With r2SCAN, we obtain for Ti2Ir in I4/mmm a lightness in the CIE L*a*b* color space of 82, a CIELAB red-green coordinate a* of -3, a b* of 3 and a CIELAB chroma C* of 5.

Calculations on YUPu2N4 in P2/m with r2SCAN yield a N(EF) with SOC of 0.59 per eV per atom.

Calculations on RbOsO3 in #194 with r2SCAN yield a conduction-band effective mass parallel to the ab plane of 12 m0 and an electron effective mass along c of 0.29 m0.

With r2SCAN, we obtain for MgSn2O2(PO4)2 in Fdd2 a number of 5s electrons per tin atom in filled states of 0.7, a mean energy of the filled tin 5s states measured from the valence band edge of -7.13 eV, a number of 5p electrons per tin atom in filled states of 0.9, a mean energy of the filled tin 5p states measured from the valence band edge of -4.60 eV, a number of 3p electrons per phosphorus atom in filled states of 1.0 and a mean energy of the filled phosphorus 3p states measured from the valence band edge of -4.96 eV.

With r2SCAN, we obtain for InO2H in #58 a Pugh ratio (K/G) of 2.35, a longitudinal wave speed cL of 6.63 km s⁻¹, a speed of sound (transverse waves) of 3.45 km s⁻¹, an average speed of sound of 3.86 km s⁻¹, a Debye temperature of 538 K and a minimum lattice thermal conductivity κ_min of 1.6 W/mK.

With r2SCAN+rVV10, we obtain for K3YU2S6 in #12 an Y magnetic moment of 0.05 Bohr magnetons and a U magnetic moment of 2.57 Bohr magnetons.

Calculations on BaMg11Al in #12 with r2SCAN yield a heat of formation of -0.06 eV/atom.

With r2SCAN, we obtain for Pt2GeSi in #26 an ε2^inter(3 eV) of 18 and an ε2^inter(5 eV) of 11.

With r2SCAN, we obtain for TiFe4Si2 in P42/mnm an ε2^inter(0.5 eV) of 89, an ε2^inter(0.75 eV) of 46, an ε2^inter(1 eV) of 35, an ε2^inter(1.25 eV) of 32, an ε2^inter(1.5 eV) of 34 and an ε2^inter(2 eV) of 26.

Calculations on CuIn2Te4 in #12 with r2SCAN+rVV10 yield a partial DOS of Cu 3d states at EF per eV and Cu atom of 0.22, a partial DOS of In 5s states at EF per eV and In atom of 0.034, a partial DOS of In 5p states at EF per eV and In atom of 0.032, a partial DOS of Te 5s states at EF per eV and Te atom of 0.012 and a partial DOS of Te 5p states at EF per eV and Te atom of 0.23.

Calculations on SrCaZnF6 in P-31c with r2SCAN shifted to the HSE06 gap yield a real part of the refractive index at 589 nm with the electric field perpendicular to c of 1.44 and a refractive index nc at 589 nm of 1.42.

Calculations on BaCaTc2O8 in #164 with r2SCAN yield a V/N of 18.7 Å3/atom.